| Crystal | Space group | Functional | Mean atomic volume [Å^3/atom] |
|---|---|---|---|
| BaCaF2 | R-3m | MS-B86bl | 27.6 |